With r2SCAN meta-GGA, we obtain for Be2Pb5S5Se2 in Cm a mean distance from the Be site to its 6 nearest neighbours of 2.569 Å.